With PBEsol ΔSCF on r2SCAN+rVV10 geometries, we obtain for a surface Zn atom (bonded to 4 O; 1.2 Å below the adsorbate-free surface's top heavy atom) beside intact adsorbed trisilylamine on hydroxylated (0001) slab of wurtzite ZnO (bridging OH: 5.6 nm⁻²) (areal coverage of 0.92 per square nanometer) (remark: its lab check passed, but had no case like this; the slab has an unscreened polarization field; the slab's own field lowers the top's lines by roughly 0.2 eV against the substrate's; its calibration, in a metal, may not carry over; at best metastable, as a reacted form is lower; a bond of the surface opens) a binding energy E$_b$ of the zinc 2p3/2 level with respect to the vacuum level of the surface without adsorbates (calibrated to one measured line) of 1024.55 eV.